formula & space group & system & method & remark & result \\
\hline
Ag2In3Al3 & R32 & - & r²SCAN & doubtful & electronic density of states near the Fermi level (within about 0.2 eV) 0.354 states/eV per atom \\
SnGe$_{2}$Pb$_{5}$ & R3m, no. 160 & - & WC & - & electronic density of states near the Fermi level (within about 0.2 eV) 0.242 states/eV per atom \\
ordered Ti$_{0.5}$Zr$_{0.5}$Ni & Amm2, no. 38 & - & PBEsol & - & electronic density of states near the Fermi level (within about 0.2 eV) 0.738 states/eV per atom; mean Fermi speed 2.480 10⁵ m/s; Drude ħω_p (rms average over x, y and z) 3.289 eV; orientation-averaged ρλ product 15.38 10⁻¹⁶ Ω m² \\
Hf-Ti compound HfTi$_{2}$ & P6/mmm, no. 191 & - & PBEsol & - & electronic density of states near the Fermi level (within about 0.2 eV) 0.893 states/eV per atom; mean Fermi speed 2.690 10⁵ m/s; Drude ħω_p (rms average over x, y and z) 3.309 eV; ħω_p,ab 3.444 eV; Drude ħω_p (c-axis component) 3.021 eV; orientation-averaged ρλ product 14.08 10⁻¹⁶ Ω m² \\
YFe2GeSi & I4mm & - & r²SCAN+SOC & - & electronic density of states near the Fermi level (within about 0.2 eV) 0.526 states/eV per atom \\
Pt-Cu compound PtCu$_{3}$ & Pmmm, no. 47 & - & PBEsol & - & electronic density of states near the Fermi level (within about 0.2 eV) 0.359 states/eV per atom; mean Fermi speed 6.634 10⁵ m/s; Voigt–Reuss–Hill shear modulus 63.41 GPa; Young's modulus (Voigt–Reuss–Hill average) 171.4 GPa; Poisson's ratio from the Hill-averaged bulk and shear moduli 0.352; speed of sound (longitudinal, polycrystalline) 4.631 km s⁻¹ \\
Ga4SeTe5 & R-3m & - & r²SCAN+SOC & - & electronic density of states near the Fermi level (within about 0.2 eV) 0.374 states/eV per atom \\
Ta-Sn compound Ta$_{2}$Sn & P6$_{3}$/mmc, no. 194 & on the lattice of Ta2Al & HSE06 & - & electronic density of states near the Fermi level (within about 0.2 eV) 0.559 states/eV per atom \\
Ir-Zn-Ga compound Ir$_{2}$ZnGa & P4/mmm, no. 123 & - & rev-vdW-DF2 & - & electronic density of states near the Fermi level (within about 0.2 eV) 0.220 states/eV per atom; mean Fermi speed 9.853 10⁵ m/s \\
ordered NiTe$_{0.25}$S$_{0.75}$ & Pm, no. 6 & +0.75% uniaxial strain along [100] & r²SCAN+rVV10 & - & electronic density of states near the Fermi level (within about 0.2 eV) 0.698 states/eV per atom; strain energy 0.307 meV per atom; uniaxial stress σ (positive in tension) 0.663 GPa \\
1T-silicon ditelluride & - & - & HSE06 & doubtful & electronic density of states near the Fermi level (within about 0.2 eV) 0.304 states/eV per atom; mean Fermi speed 6.148 10⁵ m/s \\
Hf2CuH2 & I4/mmm & - & PBEsol & - & electronic density of states near the Fermi level (within about 0.2 eV) 0.634 states/eV per atom; Voigt–Reuss–Hill shear modulus 48.96 GPa; Young's modulus (Voigt–Reuss–Hill average) 132.3 GPa; C$_{11}$ 196.8 GPa; C$_{12}$ 111.7 GPa; C$_{13}$ 128.9 GPa \\
Ga$_{4}$AlN$_{3}$As$_{2}$ & Imm2, no. 44 & - & PBEsol & - & electronic density of states near the Fermi level (within about 0.2 eV) 0.064 states/eV per atom; Voigt–Reuss–Hill shear modulus 61.06 GPa; Young's modulus (Voigt–Reuss–Hill average) 155.3 GPa; Poisson's ratio from the Hill-averaged bulk and shear moduli 0.272; Vickers hardness predicted by an empirical model 9.220 GPa; speed of sound (longitudinal, polycrystalline) 5.889 km s⁻¹ \\
LaAu5 & P4/mmm & - & PBEsol & - & electronic density of states near the Fermi level (within about 0.2 eV) 0.361 states/eV per atom; Voigt–Reuss–Hill shear modulus 26.16 GPa; Young's modulus (Voigt–Reuss–Hill average) 73.18 GPa; C$_{11}$ 124.9 GPa; C$_{12}$ 109.4 GPa; C$_{13}$ 115.3 GPa \\
Ca$_{2}$HfZrSbP$_{3}$ & Pm, no. 6 & -1% biaxial strain in the (001) plane & r²SCAN+SOC & - & electronic density of states near the Fermi level (within about 0.2 eV) 0.148 states/eV per atom \\
Ta-Pt compound TaPt$_{3}$ & Pm-3m, no. 221 & - & BLYP & - & electronic density of states near the Fermi level (within about 0.2 eV) 1.467 states/eV per atom; mean Fermi speed 2.277 10⁵ m/s \\